formula & case & method & remark & E$_B$(Ti 2p3/2) − E$_B$(substrate Ti 2p3/2) [eV] \\
\hline
(111) surface of TiN with a full oxygen overlayer where the next nitrogen layer would lie and hydrogen on every third oxygen atom & surface Ti atom (bonded to 3 O, and to N of the adsorbate; 0.6 Å above the adsorbate-free surface's top heavy atom) beside adsorbed atomic N, coverage 1.08 × 10¹⁴ cm⁻² & PBEsol ΔSCF on r2SCAN+rVV10 geometries & its lab check passed, but had no case like this; an idealized termination; a bond of the surface opens & 0.91 \\